Computed values

compound; space group; case; functional; remark; energy of formation [eV]; measured
GeSi11; No. 156; neutral Si monovacancy (site 9 of 11), 36-atom cell, Si-rich; DFT (PBE); -; 3.46; -
Ba2TiTaO6; No. 123; neutral Ta self-interstitial, 30-atom cell, from the pure elements; DFT (PBEsol); doubtful; 8.68; -
MgCd5S3Se3; No. 6; neutral Se self-interstitial, 24-atom cell, from the pure elements; PET-OMat-S (machine-learned potential); -; 1.69; -
α-Si3N4; -; neutral Si monovacancy (site 2 of 2), 28-atom cell, Si-rich; DFT (PBE); -; 11.33; -
demicheleite-(I) (BiSI); No. 62; neutral Bi monovacancy, 24-atom cell, from the pure elements; LAK; doubtful: it includes the strain energy of another functional's geometry; 2.82; -
Sb6SeTe8; Cm; neutral Se-on-Te antisite (site 4 of 5), 30-atom cell, from the pure elements; r²SCAN+D3(BJ); -; -0.12; -
Ag2AlGaSe4; I-4; neutral Al-on-Ag antisite (site 2 of 2), 40-atom cell, from the pure elements; r2SCAN meta-GGA; doubtful; 1.79; -
AlSb; No. 1; neutral Sb monovacancy (site 5 of 5), 30-atom cell, Sb-rich; DFT (PBE); doubtful: it includes the strain energy of another functional's geometry; 1.17; -
SnSiO4; No. 4; neutral O self-interstitial, 24-atom cell, from the pure elements; DFT (PBEsol); -; 1.41; -
In4Sb3As; No. 215; neutral As-on-Sb antisite, 32-atom cell, from the pure elements; SevenNet-0 (machine-learned potential); -; -0.19; -
Ge3Si5; No. 38; neutral Ge monovacancy (site 2 of 2), 32-atom cell, Si-rich; DFT-LDA; -; 2.71; -
rock-salt TiN; Fm-3m; neutral N vacancy, 32-atom cell, N-rich; r2SCAN meta-GGA; -; 3.20; -
TiCoNi2Si2; No. 26; neutral Si monovacancy (next to 1 Co, 4 Ni and 4 Ti), 24-atom cell, from the pure elements; DFT (PBE); doubtful: it includes the strain energy of another functional's geometry; 1.70; -
Mo2S2SeTe; No. 156; neutral Te monovacancy, 24-atom cell, from the pure elements; PBE+D3(BJ); -; 1.91; -
Ga3AlN4; P3m1; neutral Ga vacancy (site 3 of 3), 32-atom cell, from the pure elements; WC; doubtful: it includes the strain energy of another functional's geometry; 7.37; -
fcc Pd; -; neutral vacancy, 27-atom cell, from the pure elements; GFN1-xTB (tight binding); -; 0.86; Pd (fcc, Fm-3m): vacancy formation energy 1.85 eV
BaSrNb2O6; No. 123; neutral O monovacancy (6-fold site), 30-atom cell, from the pure elements; WC; doubtful: it includes the strain energy of another functional's geometry; 6.60; -
W3Ag; No. 10; neutral Ag-on-W antisite (site 2 of 2), 24-atom cell, Ag-rich; DFT (PBEsol); doubtful: it includes the strain energy of another functional's geometry; 1.55; -
Pb2SSe; R-3m; neutral Li interstitial, 28-atom cell, from the pure elements; PBE+rVV10L; doubtful: it includes the strain energy of another functional's geometry; -0.13; -
monteponite (CdO); -; neutral O monovacancy, 32-atom cell, O-rich; optB88-vdW; -; 3.12; -
Lu2AlGaB8; Amm2; neutral Lu vacancy, 24-atom cell, from the pure elements; r2SCAN meta-GGA; -; 3.96; -
CuPt-type InGaAs2; -; neutral As monovacancy (next to 3 Ga and 1 In), 28-atom cell, from the pure elements; PET-MAD-S 1.6 (machine-learned potential); -; 3.03; -
inverse perovskite LiBaF3; -; neutral Ba monovacancy, 40-atom cell, from the pure elements; DFT (PBE); -; 12.41; -
ScTaInC; No. 187; neutral In monovacancy (next to 6 In and 6 Ta), 32-atom cell, from the pure elements; PET-OMat-S (machine-learned potential); -; 2.21; -